- Mg₈Ag₆In in R3̄: r²SCAN ħω_p (intraband, unscreened) 5.54 eV, lowest unscreened intraband plasma energy over electric-field directions 5.48 eV, lowest bulk plasmon energy 8.80 eV, localized surface plasmon resonance quality factor −ε1/ε2 at 633 nm 0.91, solar absorptance of an opaque sample 26 %, VLT (10 nm film) 30 %
- Au₈Al in I4/mmm: r²SCAN ħω_p (intraband, unscreened) 7.31 eV, lowest unscreened intraband plasma energy over electric-field directions 7.16 eV, localized surface plasmon resonance quality factor −ε1/ε2 at 633 nm 2.9, solar absorptance of an opaque sample 21 %, VLT (10 nm film) 52 %, spectral width of the hyperbolic regime 0.00 eV
- La₃Pt₂Zn₄ in C2/m: r²SCAN ħω_p (intraband, unscreened) 3.97 eV, lowest unscreened intraband plasma energy over electric-field directions 3.45 eV, lowest bulk plasmon energy 12.05 eV, localized surface plasmon resonance quality factor −ε1/ε2 at 633 nm 1.1, solar absorptance of an opaque sample 33 %, VLT (10 nm film) 42 %
- La3Ni2Si2 in Immm: r²SCAN ħω_p (intraband, unscreened) 2.37 eV, lowest unscreened intraband plasma energy over electric-field directions 1.71 eV, lowest bulk plasmon energy 13.02 eV, localized surface plasmon resonance quality factor −ε1/ε2 at 633 nm 0.02, solar absorptance of an opaque sample 45 %, VLT (10 nm film) 29 %
- La2ZnSn2 in C2/m: r²SCAN ħω_p (intraband, unscreened) 1.55 eV, lowest unscreened intraband plasma energy over electric-field directions 1.36 eV, lowest bulk plasmon energy 12.85 eV, solar absorptance of an opaque sample 49 %, VLT (10 nm film) 22 %, spectral width of the hyperbolic regime 0.00 eV
- LaPdAl in Pbcm: r²SCAN ħω_p (intraband, unscreened) 2.99 eV, lowest unscreened intraband plasma energy over electric-field directions 2.58 eV, lowest bulk plasmon energy 12.29 eV, localized surface plasmon resonance quality factor −ε1/ε2 at 633 nm 0.34, solar absorptance of an opaque sample 39 %, VLT (10 nm film) 28 %
- Sr2NiAuSn4 in Amm2: r²SCAN ħω_p (intraband, unscreened) 4.29 eV, lowest unscreened intraband plasma energy over electric-field directions 3.26 eV, lowest bulk plasmon energy 12.29 eV, solar absorptance of an opaque sample 46 %, VLT (10 nm film) 30 %, spectral width of the hyperbolic regime 0.00 eV
- YSc2Pt in Cmcm: r²SCAN ħω_p (intraband, unscreened) 1.98 eV, lowest unscreened intraband plasma energy over electric-field directions 1.83 eV, lowest bulk plasmon energy 12.11 eV, localized surface plasmon resonance quality factor −ε1/ε2 at 633 nm 0.02, solar absorptance of an opaque sample 48 %, VLT (10 nm film) 33 %
- MnPd₂Zn in I4/mmm: r²SCAN ħω_p (intraband, unscreened) 3.52 eV, lowest unscreened intraband plasma energy over electric-field directions 3.40 eV, localized surface plasmon resonance quality factor −ε1/ε2 at 633 nm 0.15, solar absorptance of an opaque sample 37 %, VLT (10 nm film) 17 %, spectral width of the hyperbolic regime 0.00 eV
- CoZnAs in P4/nmm: r²SCAN ħω_p (intraband, unscreened) 3.31 eV, lowest unscreened intraband plasma energy over electric-field directions 1.53 eV, lowest bulk plasmon energy 18.84 eV, solar absorptance of an opaque sample 55 %, VLT (10 nm film) 34 %, spectral width of the hyperbolic regime 0.00 eV
- Sc₂CuAu₂ZnAl₂ in P4̄m2: r²SCAN ħω_p (intraband, unscreened) 4.65 eV, lowest unscreened intraband plasma energy over electric-field directions 4.58 eV, lowest bulk plasmon energy 13.90 eV, localized surface plasmon resonance quality factor −ε1/ε2 at 633 nm 0.31, solar absorptance of an opaque sample 43 %, VLT (10 nm film) 26 %
- Er₂Rh₃Si in R3̄m: r²SCAN ħω_p (intraband, unscreened) 4.52 eV, lowest unscreened intraband plasma energy over electric-field directions 3.53 eV, lowest bulk plasmon energy 17.20 eV, localized surface plasmon resonance quality factor −ε1/ε2 at 633 nm 0.03, solar absorptance of an opaque sample 41 %, VLT (10 nm film) 21 %
- Rh6CuIn5 in Cmmm: r²SCAN ħω_p (intraband, unscreened) 4.12 eV, lowest bulk plasmon energy 12.66 eV, localized surface plasmon resonance quality factor −ε1/ε2 at 633 nm 0.03, solar absorptance of an opaque sample 45 %, VLT (10 nm film) 25 %, spectral width of the hyperbolic regime 0.00 eV
- Sc5Ir2 in C2/c: r²SCAN ħω_p (intraband, unscreened) 1.65 eV, lowest unscreened intraband plasma energy over electric-field directions 1.23 eV, lowest bulk plasmon energy 12.73 eV, solar absorptance of an opaque sample 48 %, VLT (10 nm film) 30 %, spectral width of the hyperbolic regime 0.00 eV
- Sr₂PtIn in Amm2: r²SCAN ħω_p (intraband, unscreened) 3.71 eV, lowest unscreened intraband plasma energy over electric-field directions 2.28 eV, lowest bulk plasmon energy 6.47 eV, localized surface plasmon resonance quality factor −ε1/ε2 at 633 nm 0.51, solar absorptance of an opaque sample 43 %, VLT (10 nm film) 47 %
- BaSr3Mg8 in R3m: r²SCAN ħω_p (intraband, unscreened) 3.47 eV, lowest unscreened intraband plasma energy over electric-field directions 3.38 eV, lowest bulk plasmon energy 9.35 eV, localized surface plasmon resonance quality factor −ε1/ε2 at 633 nm 1.8, solar absorptance of an opaque sample 26 %, VLT (10 nm film) 51 %
- SrRu2GeN in Cmcm: r²SCAN ħω_p (intraband, unscreened) 3.47 eV, lowest unscreened intraband plasma energy over electric-field directions 3.37 eV, lowest bulk plasmon energy 15.45 eV, solar absorptance of an opaque sample 45 %, VLT (10 nm film) 21 %, spectral width of the hyperbolic regime 0.00 eV
- Mg3Au2Zn in P4/mmm: r²SCAN ħω_p (intraband, unscreened) 7.89 eV, lowest unscreened intraband plasma energy over electric-field directions 7.24 eV, lowest bulk plasmon energy 8.58 eV, localized surface plasmon resonance quality factor −ε1/ε2 at 633 nm 2.8, solar absorptance of an opaque sample 13 %, VLT (10 nm film) 23 %
- TiNb2V2B6 in Cmmm: r²SCAN ħω_p (intraband, unscreened) 3.60 eV, lowest unscreened intraband plasma energy over electric-field directions 3.34 eV, lowest bulk plasmon energy 22.72 eV, solar absorptance of an opaque sample 43 %, VLT (10 nm film) 24 %, spectral width of the hyperbolic regime 0.00 eV
- Nb6PtSb in Pm-3: r²SCAN ħω_p (intraband, unscreened) 2.82 eV, lowest bulk plasmon energy 20.37 eV, localized surface plasmon resonance quality factor −ε1/ε2 at 633 nm 0.21, solar absorptance of an opaque sample 35 %, VLT (10 nm film) 14 %, mean imaginary part of the interband dielectric function from 800 to 2500 nm 57
- Sc₃Ni₆Ge₂ in Im3̄m: r²SCAN ħω_p (intraband, unscreened) 1.77 eV, lowest bulk plasmon energy 14.88 eV, localized surface plasmon resonance quality factor −ε1/ε2 at 633 nm 0.46, solar absorptance of an opaque sample 39 %, VLT (10 nm film) 23 %, mean imaginary part of the interband dielectric function from 800 to 2500 nm 41
- CaLa₂Pt in R3m: r²SCAN ħω_p (intraband, unscreened) 1.69 eV, lowest unscreened intraband plasma energy over electric-field directions 1.38 eV, lowest bulk plasmon energy 10.65 eV, localized surface plasmon resonance quality factor −ε1/ε2 at 633 nm 0.55, solar absorptance of an opaque sample 41 %, VLT (10 nm film) 42 %
- Hf₃Ni₂Ge₃ in Cmcm: r²SCAN ħω_p (intraband, unscreened) 3.26 eV, lowest unscreened intraband plasma energy over electric-field directions 2.92 eV, lowest bulk plasmon energy 18.82 eV, solar absorptance of an opaque sample 49 %, VLT (10 nm film) 27 %, spectral width of the hyperbolic regime 0.00 eV
- La₂ScPd₄Si₃ in P4̄m2: r²SCAN ħω_p (intraband, unscreened) 3.40 eV, lowest unscreened intraband plasma energy over electric-field directions 2.46 eV, lowest bulk plasmon energy 13.86 eV, localized surface plasmon resonance quality factor −ε1/ε2 at 633 nm 0.04, solar absorptance of an opaque sample 46 %, VLT (10 nm film) 34 %